{"formula": "CHOH adsorbed on a (211) iridium surface already carrying 1.6 ethylcyclopentadienyl ligands per square nanometer", "case": "periodic surface cell of 1.82 square nanometres", "xc": "RPBE//rev-vdW-DF2", "remark": "the same calculation in rev-vdW-DF2 missed its lab check on clean surfaces", "formation energy referenced to gas-phase CH4, H2O and H2 [eV]": 1.13}
{"formula": "Ru(CH3C(CH2)CH3)Cl(CO)3 on Al/Ru-terminated RuAl(110)", "xc": "rev-vdW-DF2", "remark": "this method missed its lab check; a ligand is bound by another atom than usual", "formation energy with Ru(s), CH4(g), H2O(g), HCl(g) and H2(g) as reference species [eV]": 4.05}
{"formula": "TaH2Cp2 adsorbed on N-terminated ε-TaN(10-11)", "xc": "rev-vdW-DF2", "remark": "this method missed its lab check; an adsorbate's ring lies on the surface, and has nearly left its metal", "formation energy w.r.t. Ta(s) + CH4(g) + H2(g) [eV]": 7.06}
{"formula": "interstitial O near the interface of amorphous HfO2 on amorphous InGaZnO4", "case": "3.8 Å into the amorphous HfO2 from interface 1, bonded to 3 Hf at charge +2, bonded to 1 Ga + 2 Hf + 1 In at charge -2, Fermi level at the VBM of amorphous InGaZnO4, against O2 molecules", "xc": "r2SCAN meta-GGA", "remark": "one site in one model; its depth differs with its charge; not checked against measurements", "formation energy of the defect with charge q = -2 [eV]": 2.69}
{"formula": "atomic H adsorbed on Al-terminated Al3Ta(110) precovered with 5.7 I per nm²", "case": "1.4 nm² cell", "xc": "rev-vdW-DF2", "remark": "this method missed its lab check on clean surfaces", "formation energy referenced to gas-phase H2 [eV]": -0.42, "change in adsorbate binding energy from the clean surface (positive = weakened, negative = strengthened) [eV]": -0.48}
{"formula": "atomic N adsorbed on Rh(111) precovered with 1.3 hfac per nm²", "case": "1.57 nm² cell, hfac: hexafluoroacetylacetonate", "xc": "RPBE//rev-vdW-DF2", "remark": "the same calculation in rev-vdW-DF2 missed its lab check on clean surfaces", "energy of formation from NH3(g) and H2(g) [eV]": 0.82}
{"formula": "O vacancy near the interface of orthorhombic HfO2(100) on amorphous SiO2", "case": "0.3 Å into the orthorhombic HfO2 from interface 2, at a site bonded to 2 Hf + 1 Si, Fermi level at the VBM of orthorhombic HfO2, against O2 molecules", "xc": "HISS", "remark": "one site in one model; a nearby site is lower; a lower state of another sort isn't counted; not checked against measurements", "formation energy of the defect with charge q = +1 [eV]": 2.84}
{"formula": "Hf(cyclo[C(CH2)CHCHCHCH])(CH3O)(MeCp)(CH3) adsorbed on Si-terminated HfSi(210) (axes b < c < a)", "xc": "r²SCAN+rVV10//rev-vdW-DF2", "remark": "the same calculation in rev-vdW-DF2 missed its lab check; an adsorbate's ring lies on the surface, and has nearly left its metal", "formation energy taking Hf(s), CH4(g), H2O(g) and H2(g) as the reference states [eV]": 11.07}
{"formula": "SiH2Cl adsorbed on Si-terminated IrSi(011) (axes b < a < c) precovered with 4.4 PF3 per nm²", "case": "periodic surface cell of 1.57 square nanometres", "xc": "optB88-vdW//rev-vdW-DF2", "remark": "the same calculation in rev-vdW-DF2 missed its lab check on clean surfaces", "formation energy referenced to gas-phase SiH4, HCl and H2 [eV]": -1.37, "change in adsorbate binding energy from the clean surface (positive = weakened, negative = strengthened) [eV]": 0.95}
{"formula": "cyclo[CCCHCHCHCH] adsorbed on Pt(111)", "xc": "optB88-vdW//rev-vdW-DF2", "remark": "the same calculation in rev-vdW-DF2 missed its lab check", "energy of formation from CH4(g) and H2(g) [eV]": 6.16}
{"formula": "Ge vacancy defect near the (001) Ge/SiO2 interface", "case": "3.4 Å inside the Ge as measured from interface 1, site with 4 bonds to Ge, EF = 0 (VBM of Ge), relative to elemental Ge", "xc": "r2SCAN meta-GGA", "remark": "one site in one model; not converged with the cell's size; not checked against measurements", "formation energy of the defect with charge q = +1 [eV]": 3.25, "formation energy of the defect with charge q = -1 [eV]": 2.72, "formation energy of the defect with charge q = -2 [eV]": 2.76, "formation energy of the defect with charge q = -3 [eV]": 3.39}
{"formula": "fluorine substituting for oxygen in amorphous InGaZnO4", "case": "n-type limit (EF at the CBM), chemical potentials set by ½F2 and ½O2, original first shell of the O site: Ga at 1.83 Å, Zn at 1.93 and 1.96 Å", "xc": "r2SCAN meta-GGA", "remark": "a learned potential made the glass; not checked against measurements; one site in one model; includes a lasting rearrangement of the glass", "formation energy at charge +1 [eV]": -1.68}
{"formula": "MoH2(cyclo[CCHCHCHCH])Cp adsorbed on Mo/Si-terminated tetragonal MoSi2(110)", "xc": "rev-vdW-DF2", "remark": "this method missed its lab check; an adsorbate's ring lies on the surface, and has nearly left its metal", "formation energy w.r.t. Mo(s) + CH4(g) + H2(g) [eV]": 8.40}
{"formula": "Zr(C2H5)Br3 adsorbed on Al-terminated D023-ZrAl3(110)", "xc": "RPBE//rev-vdW-DF2", "remark": "the same calculation in rev-vdW-DF2 missed its lab check", "formation energy taking Zr(s), HBr(g), CH4(g) and H2(g) as the reference states [eV]": -3.50}
{"formula": "SiBr2Cl adsorbate on Si-terminated Mo3Si(110) bearing 11.8 O atoms nm⁻²", "case": "periodic surface cell of 1.35 square nanometres", "xc": "optB88-vdW//rev-vdW-DF2", "remark": "the same calculation in rev-vdW-DF2 missed its lab check on clean surfaces; the surface itself rearranges; the layer rearranges into a higher form than its reference, and a lower one may exist; the layer has a lower arrangement that the search missed", "formation energy relative to HCl(g), SiH4(g), HBr(g) and H2(g) [eV]": -3.45, "change in adsorbate binding energy from the clean surface (positive = weakened, negative = strengthened) [eV]": 0.60}
{"formula": "Ga vacancy near the GaN(1-100)/SiO2 interface", "case": "0.6 Å into the GaN from interface 2, at a site bonded to 3 N + 1 O, Fermi level at the VBM of GaN, against α-Ga", "xc": "HISS", "remark": "one site in one model; includes a wider rearrangement of the stack; the carrier is trapped on other atoms nearby; not converged with the cell's size; a hybrid's energy for a metal is a doubtful reference; not checked against measurements", "formation energy of the defect with charge q = +2 [eV]": 2.04, "formation energy of the defect with charge q = +1 [eV]": 3.06}
{"formula": "interstitial carbon near the Si(001)/SiO2 interface (model 2)", "case": "1.3 Å into the Si from interface 1, bonded to 3 Si at charge +1, bonded to 3 Si at charge -2, Fermi level at the VBM of Si, against graphite", "xc": "r2SCAN meta-GGA", "remark": "one site in one model; its rebonding leaves an atom further out short of a bond; not checked against measurements", "formation energy of the defect with charge q = -2 [eV]": 4.29}
{"formula": "interstitial N2 in amorphous InGaZnO_x (In:Ga:Zn = 2:1:2)", "case": "void-adjacent site where it sits as molecular N2 in charge state 0, neither N bonded to a metal, EF at the CBM, relative to N2 gas", "xc": "r2SCAN meta-GGA", "remark": "a learned potential made the glass; not checked against measurements; without dispersion; one site in one model; includes a lasting rearrangement of the glass", "formation energy at charge 0 [eV]": 1.27}
{"formula": "CHOH* on tmm-precovered Ru(0001) (2.9 tmm/nm²)", "case": "1.02 nm² cell, tmm: trimethylenemethane", "xc": "r²SCAN+rVV10//rev-vdW-DF2", "remark": "the same calculation in rev-vdW-DF2 missed its lab check on clean surfaces; an adsorbed state may be short-lived", "formation energy referenced to gas-phase CH4, H2O and H2 [eV]": 1.75, "change in adsorbate binding energy from the clean surface (positive = weakened, negative = strengthened) [eV]": 0.55}
{"formula": "C interstitial near the nitrided SiO2/4H-SiC interface on the polar faces", "case": "5.6 Å into the amorphous SiO2 from interface 2, the C face, (000-1), of 4H-SiC against nitrided SiO2, bonded to 2 O + 1 Si at charge +2, bonded to 1 O + 2 Si at charge -2, Fermi level at the VBM of 4H-SiC, against graphite", "xc": "HISS", "remark": "one site in one model; includes a wider rearrangement of the stack; its rebonding leaves an atom further out short of a bond; involves a charge that breaks a bond of the interface's own; the defect moves or rebonds away from this site; not converged with the cell's size; not checked against measurements", "formation energy of the defect with charge q = -1 [eV]": 7.41}
{"formula": "In substituting for Hf near the a-HfO2/a-InGaZn4O7 interface", "case": "a-HfO2 side of interface 1, 2.6 Å in, bonded to 7 O, EF = E_VBM of amorphous InGaZn4O7, against elemental tetragonal In and hcp Hf", "xc": "HSE06 hybrid DFT", "remark": "one site in one model; a hybrid's energy for a metal is a doubtful reference; not checked against measurements", "formation energy of the defect with charge q = +1 [eV]": 6.08, "formation energy of the defect with charge q = 0 [eV]": 7.78}
{"formula": "CHNH on the Al/Ni-terminated (110) surface of NiAl at an initial Al(CH3) coverage of 5.3 nm⁻²", "case": "periodic surface cell of 0.94 square nanometres", "xc": "r²SCAN+rVV10//rev-vdW-DF2", "remark": "the same calculation in rev-vdW-DF2 missed its lab check on clean surfaces", "formation energy referenced to gas-phase CH4, NH3 and H2 [eV]": 1.58, "change in adsorbate binding energy from the clean surface (positive = weakened, negative = strengthened) [eV]": 0.07}
{"formula": "O interstitial in amorphous In-Ga-Zn-O (In:Ga:Zn = 1:3:6)", "case": "at a site where it rests at charge 0 as a peroxide ion, with O bonded to Ga at 1.92 Å, Zn at 2.02 Å, and O bonded to Zn at 2.05 Å, Zn at 2.06 Å, In at 2.65 Å, Fermi level at the conduction band minimum, against ½O2", "xc": "HSE06 hybrid DFT", "remark": "a learned potential made the glass; not checked against measurements, and a related check on crystals missed; one site in one model; a lower form exists", "formation energy at charge -2 [eV]": -1.14}
{"formula": "V_O in a-In-Ga-Mg-O (In:Ga:Mg = 1:1:1)", "case": "averaged over sites, EF = CBM, ½O2 reference", "xc": "HSE06 (relaxed in HSE06)", "remark": "a learned potential made the glass; not checked against measurements; at some sites another trap is over 1 eV lower", "formation energy at charge 0 [eV]": 3.67}
{"formula": "H interstitial in amorphous In-Mg-Zn-O (In:Mg:Zn = 3:1:2)", "case": "averaged over sites, EF = CBM, ½H2 reference", "xc": "DD-PBE0", "remark": "a learned potential made the glass; not checked against measurements; some of its traps are shallow in r2SCAN, and may ionise in a larger cell", "formation energy at charge -1 [eV]": 0.24}
{"formula": "SiH2I adsorbed on the Ni/Si-terminated (111) surface of NiSi precovered with 1.9 Me-amd per nm²", "case": "1.54 nm² cell, Me-amd: N,N'-dimethylacetamidinate", "xc": "optB88-vdW//rev-vdW-DF2", "remark": "the same calculation in rev-vdW-DF2 missed its lab check on clean surfaces; the layer rearranges into a higher form than its reference, and a lower one may exist; the search may have missed a lower arrangement of the layer", "formation energy referenced to gas-phase SiH4, HI and H2 [eV]": -1.96}
{"formula": "Zn substituting for Al near the a-Al2O3/a-InGaZnO4 interface", "case": "0.0 Å into the amorphous InGaZnO4 from interface 1, at a site bonded to 5 O, Fermi level at the VBM of amorphous InGaZnO4, against hcp Zn and fcc Al", "xc": "HSE06 hybrid DFT", "remark": "one site in one model; a hybrid's energy for a metal is a doubtful reference; not checked against measurements", "formation energy of the defect with charge q = +1 [eV]": 4.21, "formation energy of the defect with charge q = 0 [eV]": 6.15, "formation energy of the defect with charge q = -1 [eV]": 7.34}
{"formula": "interstitial O near the a-ZrO2/a-SiO2 interface", "case": "z = 0.8 Å into a-ZrO2 (z = 0 at interface 1), nearest bonded atoms 2 O at q = +2 and 3 Zr at q = -2, εF = ε_VBM of a-ZrO2, μ set by molecular O2", "xc": "r2SCAN meta-GGA", "remark": "one site in one model; not converged with the cell's size; its depth differs with its charge; not checked against measurements", "formation energy of the defect with charge q = +2 [eV]": -0.16, "formation energy of the defect with charge q = -1 [eV]": 2.20}
{"formula": "O interstitial in amorphous In-Ga-Zn-O (In:Ga:Zn = 2:3:1)", "case": "where, in charge state 0, a peroxide bond joins an O bound to Ga (1.97 Å) and In (2.33, 2.57 Å) with an O bound to In (2.28, 2.43 Å), EF at the conduction band bottom, referenced to half the energy of O2", "xc": "DD-PBE0", "remark": "a learned potential made the glass; not checked against measurements, and a related check on crystals missed; one site in one model", "formation energy at charge 0 [eV]": 0.94, "formation energy at charge -2 [eV]": -2.33}
{"formula": "an O vacancy near the interface of Al2O3 on As-terminated In0.5Ga0.5As(001)", "case": "1.3 Å into the amorphous Al2O3 from interface 2, the lower As-terminated (001) face of In0.5Ga0.5As against Al2O3, at a site bonded to 3 Al, Fermi level at the VBM of In0.5Ga0.5As, against O2 molecules", "xc": "HISS", "remark": "one site in one model; includes a wider rearrangement of the stack; not converged with the cell's size; a lower structure may be missing; not checked against measurements", "formation energy of the defect with charge q = +2 [eV]": 4.84}
{"formula": "SiClI2 on Si-terminated Mo5Si3(110)", "xc": "RPBE//rev-vdW-DF2", "remark": "the same calculation in rev-vdW-DF2 missed its lab check", "formation energy relative to HCl(g), SiH4(g), HI(g) and H2(g) [eV]": -1.94}
{"formula": "oxygen vacancy in amorphous In–La–O (In:La = 5:1)", "case": "averaged over 4 sites having 4 In about the O site, Fermi energy at the conduction band edge, with respect to ½O2", "xc": "HSE06 hybrid DFT", "remark": "a learned potential made the glass; not checked against measurements; some of its traps are shallow in r2SCAN, and may ionise in a larger cell; at some sites another trap is over 1 eV lower", "formation energy at charge 0 [eV]": 3.26}